Simulation summary

Crystal	System	Functional	Remark	Maximum depth d_max of Ar below the topmost host atom (negative above it) [Å]	Closest-approach distance r_min of the projectile to any fluorine atom [Å]	Closest-approach distance r_min of the projectile to any tungsten atom [Å]	Maximum W recoil energy in the slab [eV]	Maximum F recoil energy in the slab [eV]
W(110) with 14.2 nm⁻² of F added to the clean surface	one impact of a neutral 25 eV Ar atom, incident along the normal, aimed at a point 0.1 Å from the middle of the widest gap between the top atoms, on a line that passes 1.92 Å from F 1.6 Å above the top and 1.74 Å from F 1.2 Å above the top, slab at 0 K	r2SCAN molecular dynamics	one trajectory, not a mean	-1.17	1.95	1.66	5.95	2.08